{"formula": "adsorbate-free Cu (100) facet", "case": "surface Cu atom (bonded to 8 Cu, and to As of the adsorbate; 0.1 Å above the adsorbate-free surface's top heavy atom) beside intact adsorbed AsH3, coverage 0.99 × 10¹⁴ cm⁻²", "xc": "r²SCAN on r²SCAN+rVV10 geometries", "ground-state q_Bader(Cu) [e]": 0.03, "Bader charge of Cu with the core hole (hole charge included) [e]": 0.53}